Simulation summary

Crystal	Symmetry	Case	Method	Remark	Result
MnPtNi6	Fm-3m	-	PET-OMat-S (machine-learned potential)	-	atomic volume 11.7 Å3/atom
MgCd2TeO6	Fm-3m	-	CHGNet 0.3.0 (machine-learned potential)	-	atomic volume 12.2 Å3/atom
Mn2AlGa2	Cmmm	-	LDA	doubtful: it includes the strain energy of another functional's geometry	ΔH_f 0.04 eV/atom
PbSi5Ge6	P3m1	uniaxial strain ε = -1.5% along [0001]	PBE	-	electronic density of states near the Fermi level (within about 0.4 eV) 0.132 states/eV per atom; strain energy 2.222 meV/atom; σ_uniaxial (tensile > 0) -2.039 GPa